Computed values

According to r²SCAN, a Zn atom (bonded to 4 O; 3.35 Å from the defect) at interstitial H (charge -1; as a hydroxyl; nearest metals Zn at 2.2 Å, Zn at 2.4 Å, Zn at 2.4 Å, Zn at 2.4 Å and Zn at 2.8 Å) in amorphous Ga-Zn mixed oxide with a molar Ga-to-Zn ratio of 1:5 (remark: not checked against measurements; a learned potential made the glass; it may ionize in a larger cell; metals trap two of the electrons, and in HSE06 such forms are almost never as stable as charge +1; includes a lasting rearrangement of the glass; without the cell's charged background, about 0.2 eV higher per unit of positive charge; with the core hole its sign may differ) has an initial-state ΔBE(Zn 1s) vs. the Zn mean in the defect-free film of -0.18 eV and a defect-induced initial-state shift in the Zn 1s binding energy of the same atom of 0.18 eV.